With HSE06 ΔSCF on r2SCAN geometries, we obtain for the Ag_Cd–P_Te complex in cadmium telluride (CdTe) (charge +2, atom: Ag with 1 P at 2.33 Å and 1 Te at 2.59 Å, part of the defect) (remark: such values missed their lab check, which had only other elements) an Ag 3d BE shift referenced to the silver-on-cadmium defect with charge -1 of 1.45 eV.